Computed values

Within r2SCAN, SrCa3S4 (P4/mmm) (+1.5% uniaxial strain along [110]) is found to have a computed lowest direct band-gap energy E_dir of 2.840 eV.